Calculated properties

Crystal, Space group, System, Functional, Remark, Result
InN, P6_3mc, "I2-type BSF on (0001), normal strain of +3% across the plane (positive = tensile), σ⊥ held at the resulting value and its work included", PBEsol on r2SCAN geometries, not checked against measurements, planar fault energy 48.3 mJ/m²
GaN, P6_3mc, "inversion boundary (IDB* model) with (10-10) boundary plane, free-hole density of 10×10²⁰ /cm³", HSE06 on r2SCAN geometries, not checked against measurements; the cell has little or no gap, planar fault energy 309 mJ/m²
TiN, Fm-3m, cation-centered coherent twin boundary (CTB) on (111), RPBE on r2SCAN geometries, not checked against measurements, planar fault energy 388 mJ/m²
AlCo, Pm-3m, "APB on (110), strain ε⊥ = −3% (compressive), shift vector 1/2[1-11], after in-plane sliding from the ideal registry, incl. work against constant stress σ⊥", RPBE on r2SCAN geometries, the same calculation in r2SCAN missed its lab check, planar fault energy 1174 mJ/m²
Hf, P6_3/mmc, (0001) I3 (T2) stacking fault, PBEsol on r2SCAN geometries, not checked against measurements, planar fault energy 397 mJ/m²
Pd, Fm-3m, "intrinsic-type stacking fault on the (111) plane, in-plane biaxial strain of +2% (positive = tensile)", PBEsol on r2SCAN geometries, not checked against measurements, planar fault energy 184 mJ/m²
Cu3Au, Pm-3m, "coherent twin boundary on (111), under 2% compressive biaxial strain in the plane", PBEsol on r2SCAN geometries, not checked against measurements, planar fault energy 21.6 mJ/m²
Ag, Fm-3m, coherent twin boundary with (111) as the twin plane, RPBE on r2SCAN geometries, not checked against measurements, planar fault energy 6.3 mJ/m²
SiC, F-43m, intrinsic-type stacking fault on the (111) plane, LDA on r2SCAN geometries, -, planar fault energy 0.0 mJ/m²
ZnS, P63mc, "inclusion of four cubically stacked layers on (0001), both faces together", LDA on r2SCAN geometries, not checked against measurements, planar fault energy -34.9 mJ/m²
deformation-type intrinsic stacking fault (I2) on (0001) in a random hcp Ru0.667Rh0.333 alloy, -, neglecting segregation, r2SCAN, this method missed its lab check, areal fault energy 371 mJ/m²
Si, Fd-3m, "intrinsic stacking fault on (111), in a short supercell", PBEsol on r2SCAN geometries, the same calculation in r2SCAN missed its lab check on alloys, planar fault energy 34.7 mJ/m²
GaAs, F-43m, (111) ESF, HSE06 on r2SCAN geometries, not checked against measurements, planar fault energy 43.4 mJ/m²
InP, F-43m, "coherent twin boundary with (111) as the twin plane, rotational twin", PBEsol on r2SCAN geometries, not checked against measurements, planar fault energy 9.1 mJ/m²
the I2 stacking fault on (0001) in a random hcp Ti0.917Al0.083 alloy, -, without segregation, PBEsol on r2SCAN geometries, the same calculation in r2SCAN missed its lab check, areal fault energy 195 mJ/m²
AlSb, F-43m, "coherent twin boundary with (111) as the twin plane, rotation twin, electron density of 2×10²⁰ /cm³ in the conduction band", HSE06 on r2SCAN geometries, not checked against measurements; the cell has little or no gap, planar fault energy 11.8 mJ/m²
ZnSe, F-43m, "antiphase boundary on (110), after sliding sideways from the ideal structure, under 3% compressive strain along the plane's normal, counting the work against that constant stress", LDA on r2SCAN geometries, not checked against measurements, planar fault energy 1858 mJ/m²
CdTe, F-43m, "antiphase boundary on (110), after sliding sideways from the ideal structure, with 10×10²⁰ free electrons per cm³", r2SCAN, not checked against measurements, planar fault energy 607 mJ/m²
ZnO, P6_3mc, "inversion boundary (IDB* model) with (10-10) boundary plane, free-electron density of 10×10²⁰ /cm³", HSE06 on r2SCAN geometries, not checked against measurements; the cell has little or no gap, planar fault energy 156 mJ/m²
Au, Fm-3m, intrinsic stacking fault on (111), PBEsol on r2SCAN geometries, -, planar fault energy 32.4 mJ/m²
Ir, Fm-3m, extrinsic stacking fault on (111), r2SCAN, not checked against measurements, planar fault energy 408 mJ/m²; unrelaxed fault energy 414 mJ/m²
Sc, P6_3/mmc, (0001) I3 (T2) stacking fault, r2SCAN, not checked against measurements, planar fault energy 183 mJ/m²; unrelaxed fault energy 188 mJ/m²
InAs, F-43m, "APB on (110), with in-plane displacement from the ideal configuration, n-type, carrier density 10×10²⁰ cm⁻³", LDA on r2SCAN geometries, not checked against measurements, planar fault energy 346 mJ/m²
Ta, Im-3m, "coherent twin boundary with (112) as the twin plane, 2% biaxial in-plane compression, following lateral sliding out of the ideal configuration", PBEsol on r2SCAN geometries, not checked against measurements, planar fault energy 272 mJ/m²